DFT results

IrAl(110)/SiO2(0001) coincidence interface (α-quartz, O-terminated), Co on Al site, one solute atom per 1.27 nm², with SiO2 strained 1.4% and -0.6% to fit a 10:6 surface-cell match at 0° rotation
functional: PBEsol
remark: not checked against measurements; an idealized interface, with no sites tried inside the SiO2; the partner has distorted
segregation energy from a substitutional site in bulk IrAl (negative if bound) (most stable site): 0.56 eV

Cl substituting for Ir at the Σ3 (112)[1-10] symmetric tilt grain boundary in CsCl-type IrAl, one solute atom per 0.88 nm²
functional: PBEsol
remark: not checked against measurements
segregation energy from a substitutional site in bulk IrAl (negative if bound) (most stable site): -1.09 eV